Relaxed structures from a DFT study of Hf on Ge's site at the 90° Shockley partial in Ge (Fd-3m)

They can include metastable forms and reference structures, such as a clean host or a free molecule. Learned potentials proposed many of the starting structures, and made any amorphous part.

The defect in the dipole's cell (Ge575Hf), relaxed in r2SCAN:
576
Lattice="19.6782 -19.7375 0.0104 21.9969 19.7375 -0.0297 0 0 16.0607" pbc="T T T"
Ge 20.503 -16.857 0.031
Ge 22.784 -16.022 0.022
Ge 15.727 -13.567 0.025
Ge 22.69 -13.566 0.013
Ge 18.048 -12.741 0.022
Ge 24.967 -12.705 0.005
Ge 11.01 -10.298 0.026
Ge 18.018 -10.271 0.013
Ge 24.933 -10.268 -0.003
Ge 20.341 -9.452 0.006
Ge 20.373 -6.988 0.003
Ge 15.732 -6.157 0.002
Ge 8.612 -6.145 0.015
Ge 36.312 -3.775 0.025
Ge 8.528 -3.668 0.004
Ge 15.834 -3.688 0
Ge 3.827 -2.878 0.032
Ge 18.207 -2.877 -0.005
Ge 38.262 -0.458 0.03
Ge 18.525 -0.424 0.001
Ge 35.498 2.818 0.03
Ge 7.674 2.917 -0.002
Ge 21.155 2.871 -0.009
Ge 14.359 3.02 0.012
Ge 30.633 3.591 0.02
Ge 23.503 3.7 -0.012
Ge 37.811 3.7 0.012
Ge 16.662 3.767 -0.004
Ge 30.652 6.09 0.014
Ge 16.72 6.203 -0.001
Ge 23.611 6.162 -0.009
Ge 33.002 6.933 0.008
Ge 19.026 7.009 -0.008
Ge 25.954 6.971 -0.005
Ge 25.983 9.441 -0.003
Ge 19.044 9.457 -0.001
Ge 14.453 10.258 0.018
Ge 21.349 10.282 -0.007
Ge 28.316 10.258 0.01
Ge 14.42 12.693 0.036
Ge 21.313 12.739 -0.001
Ge 28.289 12.737 0
Ge 16.703 13.521 0
Ge 23.618 13.563 -0.004
Ge 23.521 16.023 0.002
Ge 18.89 16.823 0.012
Ge 3.498 -0.414 0.097
Ge 1.133 0.415 0.056
Ge 7.952 0.449 0.079
Ge 35.917 0.357 0.068
Ge 13.925 0.643 0.271
Hf 33.103 -0.834 0.466
Ge 11.606 0.65 1.305
Ge 11.044 3.002 1.84
Ge 12.197 -6.082 1.946
Ge 12.233 -3.577 1.877
Ge 28.953 -0.471 1.91
Ge 24.357 0.402 1.916
Ge 8.72 7.074 1.933
Ge 17.044 -16.845 2.041
Ge 19.341 -16.012 2.038
Ge 19.236 -13.554 2.027
Ge 26.127 -13.524 1.998
Ge 14.51 -12.79 2.033
Ge 21.538 -12.731 2.018
Ge 14.504 -10.294 2.017
Ge 21.502 -10.273 2.011
Ge 28.381 -10.24 1.972
Ge 16.842 -9.46 2.023
Ge 30.698 -9.48 1.99
Ge 9.839 -9.437 2.032
Ge 23.804 -9.44 2.007
Ge 30.686 -7.056 1.991
Ge 16.876 -6.98 2.021
Ge 23.832 -6.988 2.001
Ge 9.844 -6.927 2.018
Ge 19.221 -6.167 2.012
Ge 26.142 -6.174 1.987
Ge 32.958 -6.189 2.047
Ge 5.032 -3.689 2.044
Ge 19.329 -3.7 2.012
Ge 26.238 -3.719 1.984
Ge 21.679 -2.873 1.996
Ge 28.551 -2.915 2.01
Ge 35.213 -2.917 2.039
Ge 7.354 -2.827 2.05
Ge 14.678 -2.815 1.985
Ge 21.979 -0.419 1.976
Ge 17.493 0.425 2.03
Ge 39.37 0.428 2.019
Ge 4.266 2.888 2.023
Ge 17.72 2.882 2.007
Ge 24.668 2.857 1.978
Ge 34.175 3.521 2.03
Ge 27.066 3.635 1.968
Ge 20.042 3.707 2.001
Ge 6.511 3.771 1.983
Ge 13.273 3.9 1.992
Ge 34.172 6.046 2.014
Ge 27.133 6.119 1.986
Ge 20.146 6.165 2
Ge 13.298 6.305 2.003
Ge 29.494 6.919 2.035
Ge 15.607 7.038 2.006
Ge 22.466 6.994 1.997
Ge 29.509 9.424 2.015
Ge 15.608 9.466 2.017
Ge 22.499 9.456 2.003
Ge 17.9 10.284 2.006
Ge 24.821 10.279 2.001
Ge 17.861 12.729 2.011
Ge 24.794 12.746 2.007
Ge 20.15 13.556 2.01
Ge 27.115 13.58 2.008
Ge 20.053 16.006 2.018
Ge 22.331 16.849 2.009
Ge 22.018 19.312 2.019
Ge 32.901 -3.725 2.069
Ge 15.178 -0.384 2.081
Ge 4.672 0.436 2.103
Ge 31.751 2.672 2.051
Ge 7.085 -0.356 2.204
Ge 34.892 -0.444 2.266
Ge 31.354 0.176 2.275
Ge 11.74 -0.356 3.609
Ge 11.129 -2.764 3.912
Ge 25.395 -0.43 3.947
Ge 27.731 0.351 3.87
Ge 9.888 3.856 3.861
Ge 9.874 6.279 3.916
Ge 20.513 -16.848 4.047
Ge 22.793 -16.009 4.04
Ge 15.749 -13.554 4.037
Ge 22.692 -13.558 4.027
Ge 18.065 -12.732 4.035
Ge 24.979 -12.727 4.016
Ge 11.007 -10.306 4.034
Ge 18.03 -10.269 4.026
Ge 24.94 -10.283 4.009
Ge 20.349 -9.451 4.019
Ge 27.232 -9.464 3.988
Ge 13.335 -9.428 4.015
Ge 20.38 -6.991 4.014
Ge 27.234 -7.038 3.995
Ge 13.351 -6.923 3.989
Ge 29.543 -6.302 3.998
Ge 22.699 -6.162 4.007
Ge 8.681 -6.055 4.036
Ge 15.713 -6.129 4.026
Ge 29.575 -3.899 3.999
Ge 22.806 -3.705 3.999
Ge 15.789 -3.648 4.031
Ge 8.668 -3.533 4.029
Ge 3.799 -2.884 4.042
Ge 18.184 -2.863 4.021
Ge 25.129 -2.883 3.986
Ge 1.145 0.426 4.039
Ge 20.878 0.417 4.016
Ge 28.185 2.788 4.004
Ge 14.294 2.909 3.976
Ge 21.169 2.872 4.002
Ge 35.532 2.879 4.034
Ge 7.622 3.017 4.018
Ge 16.606 3.713 4.01
Ge 23.52 3.696 3.985
Ge 37.846 3.723 4.018
Ge 16.698 6.167 4.011
Ge 23.623 6.164 3.996
Ge 33 6.92 4.02
Ge 19.007 6.987 4.005
Ge 25.969 6.976 3.99
Ge 12.161 7.076 4.006
Ge 19.034 9.439 4.008
Ge 12.152 9.496 4.009
Ge 26.002 9.457 4.001
Ge 14.455 10.28 4.015
Ge 21.339 10.27 4.011
Ge 28.34 10.294 4.012
Ge 14.43 12.715 4.031
Ge 21.305 12.727 4.016
Ge 28.337 12.792 4.009
Ge 16.716 13.535 4.026
Ge 23.606 13.555 4.012
Ge 23.503 16.013 4.016
Ge 18.902 16.844 4.029
Ge 36.321 -3.759 4.058
Ge 3.474 -0.42 4.051
Ge 18.504 -0.41 4.075
Ge 38.361 -0.424 4.064
Ge 14.035 0.447 4.059
Ge 36.063 0.458 4.137
Ge 30.637 3.521 4.089
Ge 30.657 6.043 4.058
Ge 31.796 -2.978 4.163
Ge 8.048 0.629 4.308
Ge 31.261 -0.618 4.677
Ge 10.359 0.641 5.345
Ge 28.947 -0.634 5.725
Ge 10.922 2.983 5.869
Ge 19.234 -13.557 6.047
Ge 26.124 -13.51 6.038
Ge 14.558 -12.734 6.042
Ge 21.537 -12.735 6.038
Ge 14.529 -10.257 6.022
Ge 21.497 -10.278 6.03
Ge 28.385 -10.257 5.991
Ge 23.8 -9.453 6.017
Ge 30.684 -9.458 6.025
Ge 9.837 -9.446 6.04
Ge 16.862 -9.442 6.03
Ge 16.891 -6.973 6.023
Ge 23.819 -7.005 6.015
Ge 30.68 -7.037 6.028
Ge 9.842 -6.939 6.038
Ge 19.233 -6.164 6.02
Ge 26.125 -6.199 6.002
Ge 12.191 -6.091 6.013
Ge 26.191 -3.762 5.999
Ge 5.013 -3.708 6.038
Ge 19.344 -3.702 6.015
Ge 12.219 -3.587 5.986
Ge 28.495 -3.011 5.979
Ge 21.692 -2.871 6.007
Ge 7.315 -2.821 6.027
Ge 21.997 -0.42 6.01
Ge 24.337 0.418 5.973
Ge 4.27 2.9 6.039
Ge 17.707 2.872 6.017
Ge 24.644 2.871 6
Ge 13.233 3.744 5.992
Ge 20.038 3.699 6.006
Ge 27.02 3.675 5.986
Ge 6.521 3.793 6.046
Ge 27.115 6.146 6.004
Ge 13.267 6.19 5.997
Ge 20.143 6.161 6.011
Ge 34.234 6.152 6.03
Ge 29.472 6.945 6.029
Ge 8.733 7.047 5.951
Ge 15.57 7.003 6.012
Ge 22.468 6.983 6.006
Ge 15.586 9.449 6.021
Ge 22.498 9.446 6.013
Ge 29.5 9.44 6.02
Ge 17.892 10.254 6.015
Ge 24.82 10.265 6.011
Ge 17.867 12.698 6.021
Ge 24.788 12.733 6.015
Ge 20.15 13.553 6.026
Ge 27.105 13.564 6.014
Ge 20.059 16.008 6.035
Ge 22.342 16.851 6.031
Ge 17.04 -16.848 6.068
Ge 19.338 -16.016 6.059
Ge 32.978 -6.256 6.068
Ge 32.954 -3.835 6.117
Ge 35.176 -2.915 6.052
Ge 14.632 -2.814 6.064
Ge 6.801 -0.383 6.138
Ge 34.94 -0.444 6.071
Ge 4.495 0.432 6.088
Ge 17.323 0.429 6.084
Ge 39.453 0.435 6.061
Ge 32.003 2.793 6.111
Ge 34.322 3.679 6.059
Ge 22.103 19.324 6.052
Ge 14.896 -0.347 6.197
Ge 32.638 0.384 6.412
Ge 10.226 -0.39 7.624
Ge 27.929 0.345 7.807
Ge 10.85 -2.802 7.918
Ge 25.512 -0.431 7.932
Ge 9.889 3.841 7.91
Ge 22.699 -13.556 8.046
Ge 24.977 -12.691 8.038
Ge 18.022 -10.266 8.044
Ge 24.948 -10.249 8.029
Ge 13.344 -9.451 8.031
Ge 20.344 -9.447 8.037
Ge 27.249 -9.432 7.999
Ge 13.376 -6.963 8.004
Ge 20.374 -6.985 8.033
Ge 27.268 -6.992 8.01
Ge 15.731 -6.157 8.032
Ge 22.698 -6.161 8.023
Ge 29.575 -6.191 8.029
Ge 8.61 -6.143 8.043
Ge 36.326 -3.794 8.031
Ge 8.527 -3.667 8.034
Ge 15.833 -3.687 8.029
Ge 22.805 -3.7 8.019
Ge 29.608 -3.745 8.031
Ge 18.205 -2.876 8.022
Ge 25.138 -2.877 8.003
Ge 18.527 -0.424 8.027
Ge 38.349 -0.433 8.05
Ge 20.863 0.419 7.999
Ge 28.207 2.811 7.962
Ge 7.673 2.917 8.029
Ge 21.154 2.872 8.017
Ge 14.359 3.019 8.039
Ge 30.621 3.586 8.033
Ge 23.503 3.7 8.008
Ge 16.662 3.766 8.019
Ge 30.649 6.089 8.03
Ge 16.721 6.203 8.017
Ge 23.61 6.162 8.017
Ge 9.865 6.262 7.96
Ge 32.997 6.939 8.03
Ge 12.164 7.036 7.999
Ge 19.026 7.009 8.02
Ge 25.953 6.97 8.015
Ge 25.982 9.441 8.022
Ge 12.158 9.456 8.003
Ge 19.045 9.458 8.027
Ge 14.457 10.254 8.038
Ge 21.35 10.28 8.023
Ge 28.314 10.261 8.028
Ge 21.315 12.737 8.032
Ge 28.288 12.739 8.024
Ge 16.718 13.509 8.023
Ge 23.62 13.561 8.029
Ge 23.521 16.021 8.038
Ge 18.897 16.836 8.039
Ge 20.514 -16.852 8.071
Ge 22.793 -16.014 8.058
Ge 15.738 -13.559 8.058
Ge 18.056 -12.733 8.055
Ge 11.007 -10.293 8.053
Ge 3.827 -2.879 8.067
Ge 3.515 -0.414 8.149
Ge 1.161 0.422 8.127
Ge 7.947 0.448 8.112
Ge 36.043 0.384 8.056
Ge 35.53 2.825 8.07
Ge 37.832 3.712 8.053
Ge 14.432 12.686 8.065
Ge 31.919 -2.984 8.16
Ge 13.927 0.641 8.299
Ge 32.485 -0.643 8.69
Ge 11.607 0.648 9.333
Ge 12.234 -3.575 9.906
Ge 34.756 -0.635 9.851
Ge 28.773 -0.447 9.943
Ge 24.333 0.408 9.944
Ge 11.045 2.999 9.868
Ge 26.125 -13.528 10.029
Ge 14.5 -10.296 10.048
Ge 21.501 -10.275 10.041
Ge 28.374 -10.252 10.003
Ge 30.688 -9.502 10.018
Ge 23.804 -9.44 10.037
Ge 30.678 -7.084 10.019
Ge 23.83 -6.988 10.03
Ge 9.843 -6.923 10.047
Ge 19.217 -6.169 10.042
Ge 26.139 -6.17 10.017
Ge 12.197 -6.08 9.976
Ge 19.323 -3.701 10.041
Ge 26.23 -3.717 10.015
Ge 21.67 -2.874 10.022
Ge 28.542 -2.912 10.044
Ge 14.679 -2.814 10.015
Ge 21.963 -0.418 10.004
Ge 17.72 2.886 10.035
Ge 24.654 2.861 10.006
Ge 27.046 3.647 9.995
Ge 20.043 3.707 10.029
Ge 6.511 3.767 10.016
Ge 13.274 3.896 10.021
Ge 27.125 6.13 10.014
Ge 34.157 6.054 10.036
Ge 20.145 6.165 10.03
Ge 13.3 6.299 10.03
Ge 29.481 6.941 10.043
Ge 15.612 7.025 10.029
Ge 22.467 6.992 10.027
Ge 8.716 7.064 9.963
Ge 15.615 9.448 10.034
Ge 29.502 9.439 10.034
Ge 22.499 9.454 10.033
Ge 17.902 10.28 10.036
Ge 24.821 10.276 10.031
Ge 17.863 12.725 10.044
Ge 24.795 12.743 10.039
Ge 20.15 13.555 10.041
Ge 27.116 13.576 10.038
Ge 20.045 16.007 10.048
Ge 22.325 16.846 10.045
Ge 17.044 -16.856 10.082
Ge 19.339 -16.016 10.075
Ge 19.233 -13.558 10.06
Ge 14.502 -12.794 10.061
Ge 21.536 -12.732 10.05
Ge 16.839 -9.462 10.053
Ge 9.837 -9.432 10.059
Ge 16.873 -6.982 10.051
Ge 32.965 -6.293 10.108
Ge 5.033 -3.693 10.076
Ge 35.212 -3.024 10.058
Ge 7.355 -2.829 10.082
Ge 15.182 -0.383 10.11
Ge 17.497 0.427 10.058
Ge 39.348 0.414 10.09
Ge 31.697 2.769 10.112
Ge 4.268 2.885 10.059
Ge 34.164 3.529 10.051
Ge 22.006 19.308 10.078
Ge 32.95 -3.871 10.165
Ge 7.09 -0.357 10.243
Ge 4.678 0.435 10.15
Ge 31.06 0.363 10.368
Ge 11.743 -0.356 11.639
Ge 11.131 -2.764 11.943
Ge 27.65 0.38 11.936
Ge 9.889 3.849 11.89
Ge 9.872 6.27 11.945
Ge 24.975 -12.732 12.046
Ge 24.935 -10.288 12.039
Ge 20.338 -9.463 12.048
Ge 27.227 -9.471 12.017
Ge 13.334 -9.425 12.045
Ge 20.37 -7 12.043
Ge 27.227 -7.043 12.022
Ge 13.351 -6.921 12.019
Ge 29.537 -6.314 12.019
Ge 22.688 -6.169 12.035
Ge 29.567 -3.907 12.025
Ge 22.788 -3.71 12.025
Ge 25.106 -2.885 12.011
Ge 25.338 -0.426 11.992
Ge 38.132 -0.445 12.042
Ge 35.692 0.341 11.989
Ge 28.147 2.817 12.042
Ge 35.467 2.824 12.047
Ge 14.296 2.909 12.006
Ge 21.167 2.873 12.034
Ge 7.624 3.012 12.049
Ge 16.608 3.713 12.04
Ge 23.517 3.697 12.021
Ge 37.798 3.677 12.043
Ge 16.698 6.167 12.042
Ge 23.622 6.165 12.029
Ge 32.993 6.931 12.049
Ge 19.008 6.987 12.038
Ge 25.968 6.977 12.025
Ge 12.16 7.062 12.034
Ge 19.033 9.44 12.042
Ge 12.15 9.478 12.035
Ge 26.002 9.457 12.033
Ge 14.468 10.217 12.047
Ge 21.338 10.269 12.042
Ge 28.34 10.294 12.042
Ge 21.302 12.727 12.048
Ge 28.338 12.79 12.04
Ge 23.606 13.551 12.045
Ge 23.5 16.009 12.048
Ge 20.51 -16.854 12.082
Ge 22.789 -16.013 12.073
Ge 15.719 -13.589 12.065
Ge 22.688 -13.562 12.058
Ge 18.042 -12.755 12.063
Ge 11.005 -10.299 12.063
Ge 18.016 -10.286 12.055
Ge 8.682 -6.057 12.067
Ge 15.713 -6.128 12.057
Ge 36.317 -3.776 12.095
Ge 15.789 -3.646 12.062
Ge 8.67 -3.535 12.061
Ge 3.797 -2.89 12.074
Ge 18.184 -2.861 12.052
Ge 3.465 -0.426 12.092
Ge 18.504 -0.407 12.108
Ge 1.13 0.419 12.088
Ge 14.039 0.447 12.089
Ge 20.879 0.417 12.053
Ge 30.571 3.628 12.112
Ge 30.628 6.115 12.081
Ge 14.451 12.63 12.066
Ge 16.71 13.518 12.062
Ge 18.885 16.844 12.057
Ge 31.803 -3.019 12.185
Ge 8.057 0.625 12.341
Ge 31.205 -0.655 12.632
Ge 10.365 0.64 13.378
Ge 28.908 -0.663 13.731
Ge 10.925 2.982 13.901
Ge 28.375 -10.274 14.018
Ge 23.788 -9.465 14.046
Ge 30.675 -9.484 14.049
Ge 30.664 -7.07 14.047
Ge 23.804 -7.017 14.042
Ge 26.107 -6.215 14.028
Ge 12.192 -6.09 14.044
Ge 26.154 -3.778 14.019
Ge 19.341 -3.704 14.047
Ge 12.221 -3.586 14.017
Ge 28.453 -3.041 13.993
Ge 21.689 -2.873 14.041
Ge 24.331 0.419 14.034
Ge 24.638 2.873 14.04
Ge 13.235 3.743 14.024
Ge 20.039 3.699 14.04
Ge 27.01 3.682 14.041
Ge 13.268 6.189 14.03
Ge 20.143 6.161 14.044
Ge 27.112 6.152 14.044
Ge 8.728 7.035 13.979
Ge 22.468 6.983 14.04
Ge 22.498 9.446 14.046
Ge 24.821 10.263 14.044
Ge 24.788 12.731 14.047
Ge 27.107 13.559 14.047
Ge 17.006 -16.867 14.089
Ge 19.313 -16.034 14.084
Ge 19.217 -13.573 14.074
Ge 26.119 -13.518 14.067
Ge 14.548 -12.739 14.069
Ge 21.523 -12.748 14.067
Ge 14.525 -10.26 14.051
Ge 21.485 -10.291 14.059
Ge 9.838 -9.445 14.075
Ge 16.858 -9.446 14.06
Ge 16.89 -6.976 14.053
Ge 9.844 -6.939 14.071
Ge 32.972 -6.336 14.068
Ge 19.231 -6.166 14.05
Ge 32.925 -3.936 14.136
Ge 5.015 -3.712 14.069
Ge 35.131 -2.957 14.097
Ge 7.317 -2.824 14.057
Ge 14.633 -2.813 14.096
Ge 34.735 -0.482 14.121
Ge 21.992 -0.421 14.054
Ge 4.503 0.429 14.114
Ge 17.324 0.431 14.119
Ge 39.297 0.403 14.05
Ge 4.27 2.895 14.068
Ge 17.707 2.875 14.051
Ge 31.938 2.898 14.076
Ge 34.293 3.676 14.072
Ge 6.519 3.787 14.076
Ge 34.224 6.15 14.058
Ge 15.574 6.993 14.052
Ge 29.465 6.963 14.079
Ge 15.59 9.433 14.068
Ge 29.497 9.451 14.06
Ge 17.89 10.255 14.053
Ge 17.859 12.701 14.061
Ge 20.143 13.555 14.055
Ge 20.053 16.012 14.06
Ge 22.333 16.851 14.058
Ge 22.006 19.315 14.061
Ge 6.806 -0.386 14.167
Ge 14.897 -0.345 14.229
Ge 32.297 0.493 14.436
Ge 10.23 -0.39 15.655
Ge 10.851 -2.803 15.95
Ge 27.994 0.323 15.864
Ge 9.89 3.842 15.941
Ge 27.231 -9.461 16.027
Ge 13.377 -6.964 16.035
Ge 27.235 -7.031 16.035
Ge 29.537 -6.261 16.049
Ge 29.508 -3.843 16.044
Ge 31.739 -2.99 16.032
Ge 25.139 -2.877 16.036
Ge 25.55 -0.434 15.972
Ge 20.861 0.418 16.039
Ge 28.226 2.799 15.995
Ge 9.864 6.263 15.991
Ge 12.163 7.037 16.032
Ge 12.155 9.458 16.035
Ge 13.345 -9.452 16.062
Ge 22.698 -6.164 16.054
Ge 22.806 -3.701 16.052
